Simulation summary

At the DFT (PBEsol) level, FePb2TaO6 in Fm-3m (remark: not the ground state) shows a magnetization M of 0.50 μ_B/atom.

According to PBE+D3(BJ), ordered AlSe0.5S0.5 in P3m1 (under biaxial strain of +1.6% in the (0001) plane, other dimensions fixed) has an energy relative to the unstrained structure of 4.445 meV atom⁻¹ and a mean in-plane normal stress in the tension-positive convention of 1.943 GPa.